polar-face SiO2/4H-SiC interface with a C adatom dangling bond over a second-layer C, backed by three Si, 0.5 Å into the amorphous SiO2 from interface 1, the Si face, (0001), of 4H-SiC against SiO2, total charge +1, reaction: among the atoms of C-H + H on an anion, a step that breaks C-H and C-H and forms C-C, Si-C and H-H | HISS (remark: one path at one site in one model; the same calculation in HSE06 missed its lab check) | reaction energy (final less initial state): 2.16 eV